With transition-state theory on HSE06-D3(BJ)//r2SCAN+rVV10, we obtain for bis(ethylbenzene)molybdenum adsorbed on a full inhibitor layer of acetylacetone (enol) (bound by Hacac + OH* → C5H7O2* + H2O; 3.6 per nm²), less one molecule per cell, on non-crystalline Al₂O₃ with 7.2 surface OH groups per square nanometer (1.11 nm² supercell, gas pressure 10 Pa) (remark: not checked against measurements; crowded by its periodic images; one patch of a glass that a learned potential made; the slab has a lower form; with estimated vibrations) a log10 of the equilibrium fractional coverage by the intact molecule at 250 °C, ignoring reactions of -7.7.
With HSE06 on r2SCAN geometries, we obtain for an In atom (neighbours O at 2.07, 2.09, 2.19, 2.27 and 2.32 Å; nearest metal Ga at 2.97 Å; 2.39 Å from the defect) at an O vacancy holding one H (charge 0; as H on metal; the missing O was bonded to 3 In and 1 Zn; nearest metals In at 1.8 Å, Zn at 2.1 Å, In at 2.2 Å, In at 2.4 Å and Ga at 3.3 Å) in a-InGaZnO (In:Ga:Zn = 2:1:1) (remark: not checked against measurements; a learned potential made the glass; it may ionize in a larger cell; this method's Ga and In couplings were 30 to 70% too small in two measured radicals; the isotropic part lacks core polarization; this form is never the stable one in HSE06) a ¹¹⁵In isotropic hyperfine coupling constant of 2011 MHz, a principal ¹¹⁵In hyperfine coupling constant of least magnitude of 1950 MHz, a ¹¹⁵In HFCC (intermediate-magnitude principal component) of 1954 MHz and a ¹¹⁵In hyperfine coupling tensor principal component (largest in magnitude) of 2128 MHz.
Calculations on the gas-phase dissociative ionization e⁻ + SiMe2F2 → SiMeF2 + CH3⁺ + 2 e⁻ with B2GP-PLYP-D3(BJ)//ωB97X-D3(BJ) (remark: not checked against measurements) yield a thermochemical onset at 0 K of 13.86 eV.
With r2SCAN, we obtain for an O atom (bonded to 2 In and 1 Ga; 2.07 Å from the defect) at interstitial H (charge +1; as a hydroxyl; nearest metals In at 2.7 Å, Zn at 2.8 Å, In at 2.8 Å, In at 3.1 Å and In at 3.1 Å) in InGaZnO₄ quenched into the amorphous state at 270 K ps⁻¹ (remark: not checked against measurements; a learned potential made the glass; includes a lasting rearrangement of the glass; without the cell's charged background, about 0.2 eV higher per unit of positive charge; with the core hole its sign may differ) an initial-state O 1s binding energy relative to the average for oxygen in the defect-free film of 0.50 eV and an initial-state oxygen 1s core-electron binding energy minus that of the same atom without the defect of 0.27 eV.
Calculations on an In atom (bonded to 6 O; 3.95 Å from the defect) at interstitial H (charge -1; as a hydroxyl; nearest metals In at 2.3 Å, In at 2.4 Å, In at 2.4 Å, In at 2.8 Å and In at 2.9 Å) in a-InGaZnO (In:Ga:Zn = 3:1:2) with r2SCAN (remark: such values missed their lab check, which had only other elements; a learned potential made the glass; it may ionize in a larger cell; metals trap two of the electrons, and in HSE06 such forms are almost never as stable as charge +1) yield a ¹¹⁵In quadrupole coupling C_Q (eQV_zz/h) of -231 MHz and a quadrupole asymmetry parameter η of 0.34.
With r2SCAN-D4//PBE0-D3(BJ), we obtain for the gas-phase reaction GaH → Ga + H (remark: not checked against measurements) an enthalpy of bond dissociation at 298 K of 268.2 kJ/mol.
Calculations on a free-standing (011) slab of polar orthorhombic (Pca21) HfO₂ with 8 cation layers (c as polar axis, positive polar surface decorated with Cl⁻ and negative one with H⁺, areal density 1 per 37 Å² each) with HSE06 on r2SCAN+rVV10 geometries (remark: not checked against measurements; sensitive to the arrangement of H; the k-mesh can miss a band edge) yield an electron affinity χ of the positively poled surface, referenced to the bulk conduction band minimum of 3.54 eV and a bulk-based EA of the negatively polarized surface of 0.66 eV.
Calculations on the reaction O-H* + SiH2(NEt2)2 → O-SiH(NEt2)2* + H2 (first ligand exchange) on low-cristobalite SiO₂(101) carrying 4.9 single (Q³) SiOH groups per 100 Å² (cell area 1.63 nm²) with rev-vdW-DF2//r2SCAN+rVV10 (remark: r2SCAN+rVV10 missed its lab check on barriers) yield an activation energy Ea measured from the adsorbed state of 1.40 eV, a TS energy relative to isolated reactants of 0.44 eV, an Ea,rev (from adsorbed products) of 2.16 eV and an overall barrier for reaction and desorption, taken as the largest uphill energy difference from any earlier to any later state of 1.40 eV.
With r2SCAN-D4//ωB97X-D3(BJ), we obtain for the gas-phase dissociative electron attachment e⁻ + TMDSO → CH3SiHOSiH(CH3)2⁻ + CH3 (parent molecule: 1,1,3,3-tetramethyldisiloxane) (remark: not checked against measurements) a thermochemical onset at 0 K of 2.66 eV.
Calculations on the gas-phase protolysis Mo(CH2CHCH2)Cp(CO)2 + CH3OH → Mo(CH2CHCH2)(CH3O)(CO)2 + CpH with PBE0-D3(BJ)//ωB97X-D3(BJ) (remark: the same calculation in ωB97M-V missed its lab check on transition metals' reaction enthalpies) yield a molar reaction enthalpy ΔrH at T = 298 K of 144.8 kJ/mol.
Calculations on SiPh(OMe)3 adsorbed on bare Co(0001) (coverage 0.68 per nm², intact) with r2SCAN+rVV10 yield a net charge of the adsorbed species by Bader partitioning of -0.71 e, an adsorption-induced work function change of -1.58 eV and an adsorbate magnetic moment, Hirshfeld spin analysis, magnitude of 0.39 Bohr magnetons.
With optB86b-vdW on r2SCAN geometries, we obtain for a neutral vacant Mo site in Mo₂N (I4₁/amd) (Δμi ≤ 0 and vacancy E_f ≥ 0 as the only bounds on the rich limits, no limits from other compounds) (remark: not checked against measurements; the host's order may not be its lowest; the perfect host can distort, which makes this less sure) a defect formation energy (Mo-rich) of 0.37 eV and a defect formation energy (N-rich) of 0.11 eV.
Calculations on InGaZnO₄ in the R3m structure with 25% Y occupancy of the Ga positions (dopant density 3.1×10²¹ cm⁻³) (crystal with separate Ga and Zn layers, neutral dopants in a periodic supercell, undoped r2SCAN lattice parameters, without SOC) with r2SCAN (remark: the same calculation in HSE06 missed its lab check) yield a calculated dopant-induced band-gap change ΔEg between host-derived band edges of 0.182 eV.
With transition-state theory on HSE06-D3(BJ)//r2SCAN+rVV10, we obtain for tricarbonyl(trimethylenemethane)ruthenium adsorbed on a full inhibitor layer of trichloro(propyl)silane (bound by Si(nPr)Cl3 + H* → SiC3H7Cl2* + HCl; 2.6 per nm²) on amorphous Si3N4 with 4.3 NH2 and 4.3 NH per nm² (1.16 nm² cell) (remark: not checked against measurements; one patch of a glass that a learned potential made; the slab has a lower form; with estimated vibrations) a molecular desorption activation energy from the local Arrhenius slope at 250 °C of 0.53 eV, a decadic logarithm of the molecular desorption rate constant in s⁻¹ at 150 °C of 11.2 and a decadic logarithm of the molecular desorption rate constant in s⁻¹ at 250 °C of 12.5.
With HSE06//r2SCAN+rVV10, we obtain for the removal of one surface atom as H2O(g) on 1.5 HF/nm² adsorbed on hydroxylated monoclinic ZrO₂(-111) with an initial bridging-OH coverage of 4.5 nm⁻² (1.33 nm² supercell) (remark: not checked against measurements; a rebuilt layer, which a real surface needn't reach; an upper bound) a minimum removal energy over the sites sampled, any ligands coming from the surface of 1.04 eV.
With r2SCAN, we obtain for a Ga atom (bonded to 5 O; 3.28 Å from the defect) at an O vacancy (charge 0; the missing O was bonded to 2 Ga and 2 Zn; nearest metals Zn at 1.6 Å, Ga at 1.6 Å, Zn at 2.2 Å, Ga at 2.3 Å and Ga at 3.2 Å) in Ga-Zn-O in the amorphous phase (Ga:Zn at. ratio 5:1) (remark: such values missed their lab check; a learned potential made the glass) a ⁷¹Ga C_Q of -21.7 MHz and a quadrupole asymmetry parameter η of 0.45.